First-principles data

According to AFQMC, KGaPH (space group P3m1, trigonal) has a cohesive energy of the solid of 2.905 eV per atom.

At the DFT (r2SCAN) level, TiP4 (space group C2/m) (on the lattice of VP4) shows a room-temperature resistivity of 22.5 μΩ cm.

At the GW (G0W0 from HSE06) level, CaZnBr2 (space group R-3m, rhombohedral) shows a calculated minimum direct band gap of 5.524 eV.

According to r2SCAN-L, CaZnGe (space group P4/nmm, tetragonal) has a D(E) averaged from about 0.2 eV below to about 0.2 eV above EF of 0.152 states/eV per atom.

At the DFT (r2SCAN) level, Cs2ZnCl3F2 (space group Amm2, orthorhombic) shows an average distance between each Cl atom and its closest neighbour of 2.385 angstrom.

In experiments on CuGaTe2 (I-42d), the band gap is 1.24 eV (300 K, p-type). At the HISS+SOC level, chalcopyrite CuGaTe2 (uniaxial [100] strain of +2%) shows a calculated minimum direct band gap of 1.507 eV, a ΔE vs. the undeformed cell of 1.763 meV atom⁻¹ and a uniaxial stress (tension positive) of 1.050 GPa.

At the MN15-L level, Sr3MgO (space group Pm-3m) (remark: doubtful) shows a D(E) averaged from about 0.2 eV below to about 0.2 eV above EF of 0.823 states/eV per atom.

At the DFT (PBEsol) level, Cd4SSeTe2 (space group R3m, rhombohedral) shows a C44 of 12.60 GPa, a Hill-averaged Poisson ratio of 0.359, a polycrystalline longitudinal sound velocity of 3.435 km s⁻¹, a speed of sound (shear waves, polycrystal) of 1.610 km s⁻¹ and a θD from elastic constants of 173.4 K.

At the hybrid DFT (HSE06) level, Ba2Cd6BiSb (space group Amm2, orthorhombic) shows a mean atomic volume of 30.1 Å^3/atom.

In experiments on unstrained GeO2 (rutile, P42/mnm), the optical gap is 5.35 eV (direct-allowed transition). At the DFT (r2SCAN) level, GeO2 (space group Pna21, orthorhombic) (uniaxial [100] strain of +1%) shows a calculated minimum direct band gap of 4.517 eV.

At the DD-r2SCANH level, Al3BNP3 (space group Cm, monoclinic) shows a calculated minimum direct band gap of 1.118 eV.

At the mBEEF level, NaKS (space group P4/nmm, tetragonal) shows a formation energy from the elements of -1.02 eV per atom.